Simulation summary

crystal & space group & case & functional & remark & ΔE$_f$ [eV] \\
\hline
SrCaF$_4$ & P4/mmm & neutral vacancy on the Sr sublattice, 48-atom supercell, referenced to the pure elements & PW91 & doubtful: it includes the strain energy of another functional's geometry & 13.9 \\
LaAlO3 & Cmcm & neutral Al vacancy (site 2 of 2), 30-atom cell, from the pure elements & PET-OMat-S (machine-learned potential) & - & 11.7 \\
delafossite CuInO2 & R-3m & neutral In-on-Cu antisite, 28-atom cell, from the pure elements & AM05 & doubtful: it includes the strain energy of another functional's geometry & -0.2 \\
Ge3Si3C2 & R3m & neutral Ge vacancy (next to 1 C), 32-atom cell, from the pure elements & PET-OMat-S (machine-learned potential) & - & 0.1 \\
K6Si2O7 & P21/c & neutral O vacancy (site 4 of 4), 30-atom cell, from the pure elements & DFT (PBE) & - & 5.7 \\
YB$_2$C$_2$ & P4/mbm & neutral vacancy on the C sublattice, 40-atom supercell, referenced to the pure elements & r2SCAN meta-GGA & - & 3.6 \\
Fe$_3$Co$_2$Al & P4/mmm & neutral C interstitial defect, 24-atom supercell, referenced to the pure elements & r²SCAN+rVV10 & doubtful: it includes the strain energy of another functional's geometry & 1.7 \\
Zn$_2$PI & - & neutral vacancy on the I sublattice in a sheet, 36-atom supercell, referenced to the pure elements & DFT (PBE) & doubtful & 2.2 \\
Ge4Si & C2/m & neutral Si vacancy, 30-atom cell, Si-rich & DFT (PBE) & doubtful: it includes the strain energy of another functional's geometry & 1.6 \\
In$_2$GaP$_3$ & P3m1 & neutral vacancy on the P sublattice (site 6 of 6), 36-atom supercell, referenced to the pure elements & DFT (PBEsol) & - & 3.2 \\
Mg$_2$GaAl$_3$O$_8$ & C2/m & neutral H interstitial defect, 28-atom supercell, referenced to the pure elements & DFT (PBE) & - & 3.2 \\
In3Ga2As5 & Cm & neutral In-on-As antisite (site 5 of 5), 30-atom cell, from the pure elements & DFT-LDA & doubtful: it includes the strain energy of another functional's geometry & 1.6 \\
Ge$_6$TeSe$_5$ & Cm & neutral vacancy on the Ge sublattice (site 4 of 4), 36-atom supercell, referenced to the pure elements & PET-OMAD-S (machine-learned potential) & - & 0.3 \\
HfTi$_2$GeO$_8$ & Pmmm & neutral vacancy on the O sublattice (next to 2 Ge and 1 Ti), 36-atom supercell, referenced to the pure elements & MACE-MPA-0 (machine-learned potential) & - & 3.3 \\
Ge3Si3N8 & C2 & neutral Si vacancy (site 1 of 2), 28-atom cell, from the pure elements & PET-OMat-S (machine-learned potential) & - & 10.1 \\
ZrMoN$_2$ & P$\bar{6}$m2 & neutral vacancy on the Zr sublattice, 36-atom supercell, referenced to the pure elements & MACE-MPA-0 (machine-learned potential) & - & 0.8 \\
Au$_4$Al$_5$Ga$_3$ & P$\bar{4}$3m & neutral vacancy on the Ga sublattice, 24-atom supercell, referenced to the pure elements & DFT (PBE) & doubtful & 1.2 \\
Sb$_3$AsSe$_3$ & R3m & neutral vacancy on the As sublattice, 28-atom supercell, referenced to the pure elements & r2SCAN meta-GGA & doubtful: it includes the strain energy of another functional's geometry & 1.8 \\
Pb5HfTi4O15 & Cm & neutral Ti vacancy (site 2 of 4), 25-atom cell, from the pure elements & r2SCAN meta-GGA & - & 12.4 \\
Hf4CN3 & Pm-3m & neutral Hf vacancy (next to 2 C and 4 N), 32-atom cell, from the pure elements & DFT (PBEsol) & doubtful & 4.3 \\
Ag3AsS4 & P-43m & neutral As-on-S antisite, 32-atom cell, from the pure elements & DFT-LDA & doubtful: it includes the strain energy of another functional's geometry & 1.2 \\
In$_3$GaAl$_2$N$_6$ & P3m1 & neutral vacancy on the N sublattice (site 2 of 6), 36-atom supercell, referenced to the pure elements & r2SCAN meta-GGA & - & 4.1 \\
chalcopyrite CuGaTe2 & I-42d & neutral Te interstitial, 32-atom cell, from the pure elements & r2SCAN meta-GGA & doubtful: it includes the strain energy of another functional's geometry & 2.2 \\
Al$_7$As$_4$Sb$_3$ & R3m & neutral As-on-Sb antisite (site 3 of 3), 42-atom supercell, referenced to the pure elements & DFT (PBEsol) & - & -0.8 \\